{"compound": "Fr2TaBr6", "space_group": "#225", "method": "r2SCAN+rVV10", "Ta 5d orbital occupancy per atom": 3.5, "Br 4p orbital occupancy per atom": 5.4, "occupied Br 4p band centre relative to the VBM [eV]": -3.67}
{"compound": "YNiSb", "space_group": "#216", "method": "r²SCAN", "E above hull [meV per atom]": 0.0, "E_coh per atom [eV atom⁻¹]": 4.76, "mass density [g/cm^3]": 7.05, "formation energy per atom including spin-orbit coupling [eV atom⁻¹]": -0.988}
{"compound": "ScIn5", "space_group": "#65", "method": "r²SCAN", "electric field gradient Vzz at Sc [×10²¹ V/m²]": -0.38, "asymmetry parameter of the electric field gradient at Sc": 0.43, "Sc quadrupolar coupling constant CQ (absolute value) [MHz]": 2.02, "highest NQR transition frequency for Sc [MHz]": 0.425}
{"compound": "Sc3AsN", "space_group": "Cmcm", "method": "r²SCAN", "DOS at the Fermi level [per eV per atom]": 0.62}
{"compound": "BaCa2MoO6", "space_group": "#148", "method": "r²SCAN", "bulk modulus K [GPa]": 84}
{"compound": "Y2PtAg", "space_group": "P21/m", "method": "r²SCAN", "electric field gradient Vzz at Ag [×10²¹ V/m²]": -6.60, "asymmetry parameter of the electric field gradient at Ag": 0.91}
{"compound": "CrZrO4", "space_group": "#1", "method": "r2SCAN+U", "formation enthalpy [eV atom⁻¹]": -2.88}
{"compound": "SrMgRh2Ga2", "space_group": "#164", "method": "r²SCAN", "remark": "metallic, and in good metals electrons carry most of the heat", "B/G ratio": 1.93, "longitudinal sound velocity [km s⁻¹]": 4.53, "speed of sound (transverse waves) [km s⁻¹]": 2.50, "mean sound velocity vm [km s⁻¹]": 2.79, "Debye temperature TD [K]": 308, "minimum lattice contribution to the thermal conductivity [W/(m K)]": 0.73}
{"compound": "C16H19BrO3", "space_group": "#2", "method": "r2SCAN+rVV10", "energy separation between the two highest valence bands [eV]": 0.01}
{"compound": "Nb4AlC3 MAX phase", "method": "r²SCAN", "electric field gradient Vzz at Al [×10²¹ V/m²]": -4.45, "asymmetry parameter of the electric field gradient at Al": 0.00, "Al quadrupolar coupling constant CQ (absolute value) [MHz]": 15.8, "highest NQR transition frequency for Al [MHz]": 4.73}
{"compound": "Bi2MoO6", "space_group": "#121", "method": "r²SCAN", "Mo quadrupolar coupling constant CQ (absolute value) [MHz]": 3.24, "highest NQR transition frequency for Mo [MHz]": 0.973}
{"compound": "BaLaN4", "space_group": "C2", "method": "r²SCAN", "⟨V_Bader⟩(Ba) [Å³]": 24.1, "⟨V_Bader⟩(La) [Å³]": 20.3, "⟨V_Bader⟩(N) [Å³]": 13.4}